Simulation summary

1. AgCuBeCl4 (space group I-4): GFN1-xTB (tight binding) (remark: doubtful) hole mass (harmonic mean over directions) 6.737 m_e
2. ZnMgSi2Sb2As2 (space group C2): mBEEF hole mass (harmonic mean over directions) 0.239 m_e
3. ZnCN2 (space group R-3m): vdW-DF2 (remark: doubtful) hole mass (harmonic mean over directions) 0.968 m_e
4. rhombohedral As2Te3, 2D slab, number of layers: 1: rVV10 hole mass (harmonic mean over directions) 0.263 m_e
5. V4HgZn3O14 (space group C2): r²SCAN hole mass (harmonic mean over directions) 2.266 m_e, median energy of the optical transitions 5.897 eV
6. InAl4BP6 (space group Cm): r²SCAN hole mass (harmonic mean over directions) 0.340 m_e
7. Al4Ca3SrO10 (space group P1): r²SCAN (remark: doubtful) hole mass (harmonic mean over directions) 1.326 m_e
8. Cs4OBr2 (space group I4/mmm): vdW-DF3-opt1 (remark: doubtful) hole mass (harmonic mean over directions) 1.041 m_e
9. MgBi2Te4 (space group R-3m), sheet, 1 layer: rVV10 hole mass (harmonic mean over directions) 0.446 m_e
10. AgC4N3 (space group Ima2), 2D slab, 2-layer-thick film: LDA hole mass (harmonic mean over directions) 1.381 m_e
11. SeS3 (space group P1): PBEsol+D3 (remark: doubtful) hole mass (harmonic mean over directions) 0.287 m_e
12. Mg2SeTe (space group R-3m): LDA hole mass (harmonic mean over directions) 0.290 m_e, shear modulus (Hill average) 41.38 GPa, Young's modulus (Hill average) 101.1 GPa, elastic constant C11 114.3 GPa, elastic constant C12 32.35 GPa
13. Al8C2S3O5 (space group P1): PBEsol hole mass (harmonic mean over directions) 2.022 m_e, energy of mixing from Al4CO4 and Al4CS4 in the Cmc21 structure 81.34 meV/atom
14. N2S3Cl2 (space group P21), 2D slab, 3-layer-thick film: HSE03 (remark: doubtful) hole mass (harmonic mean over directions) 2.009 m_e
15. Sn2SrTe3 (space group Pmc21): r²SCAN (remark: doubtful) hole mass (harmonic mean over directions) 0.328 m_e
16. Be2RaP2 (space group I4/mmm): r²SCAN hole mass (harmonic mean over directions) 0.265 m_e
17. InCuSrS3 (space group P21/m): HISS (remark: doubtful) hole mass (harmonic mean over directions) 0.991 m_e
18. Hf2SSe3 (space group P21/m): r2SCAN+D3(BJ) hole mass (harmonic mean over directions) 0.288 m_e
19. CdI2 (space group R-3m): LDA hole mass (harmonic mean over directions) 0.902 m_e
20. GaAl2In2P4As (space group Imm2): PBEsol hole mass (harmonic mean over directions) 0.329 m_e, energy of mixing from In2Al3P4As and In2Ga3P4As in the Imm2 structure -3.336 meV/atom
21. NbSe2Br2 (space group C2/m), sheet, 2 layers: LDA (remark: doubtful) hole mass (harmonic mean over directions) 2.771 m_e
22. In2TeSe (space group P-3m1), 2D slab, 2-layer-thick film: LDA hole mass (harmonic mean over directions) 1.444 m_e
23. InAlSe3 (space group R3m), sheet, 1 layer: r2SCAN+D3(BJ) hole mass (harmonic mean over directions) 0.464 m_e
24. BSe (space group P-3m1): r2SCAN+D3(BJ) hole mass (harmonic mean over directions) 0.577 m_e
25. SiC (space group P42/mnm): HSE06 hole mass (harmonic mean over directions) 0.527 m_e; vs experimental value: SiC (4H, P63mc): hole mass 1 m_e (300 K)
26. CuLaMgP2 (space group P3m1): r²SCAN hole mass (harmonic mean over directions) 0.418 m_e
27. Be2SnGeP4 (space group I-4): TASK hole mass (harmonic mean over directions) 0.251 m_e
28. Ti2Zr3S10 (space group C2/m), 2D slab, number of layers: 1: r2SCAN+D3(BJ) hole mass (harmonic mean over directions) 0.240 m_e
29. CuBaSbSe3 (space group P21/m): LDA (remark: doubtful) hole mass (harmonic mean over directions) 1.290 m_e
30. Zn2Mg4Ba3Sb6 (space group P31m): PBEsol hole mass (harmonic mean over directions) 0.175 m_e, energy of mixing from BaZn2Sb2 and BaMg2Sb2 in the P-3m1 structure 10.14 meV/atom
31. H2P2ZrO6 (space group P-3), sheet, 1 layer: r²SCAN hole mass (harmonic mean over directions) 6.437 m_e
32. Al4GaInP2Sb4 (space group Cm): PBEsol hole mass (harmonic mean over directions) 0.159 m_e, shear modulus (Hill average) 31.97 GPa, Young's modulus (Hill average) 81.33 GPa, highest zone-centre vibration of the computed cell 423.3 cm⁻¹, energy of mixing from GaAl2PSb2 and InAl2PSb2 in the Imm2 structure 0.758 meV/atom, Poisson's ratio (Hill average) 0.272